Computed values

4H-SiC (space group P6₃mc), Pd_Si defect, 4H polytype, charge +1, spin 1/2, on the hexagonal site of Si, about C3v symmetry, nucleus: C with 4 Si at 1.88 to 1.89 Å, 2.95 Å from the atom with the most spin, mean of 3 alike | DFT-HSE06 | principal ¹³C hyperfine value (smallest in size) 7.33 MHz | principal ¹³C hyperfine value (middle in size) 7.46 MHz | principal ¹³C hyperfine value (largest in size) 15.2 MHz | core-polarization part of the isotropic ¹³C hyperfine coupling -2.54 MHz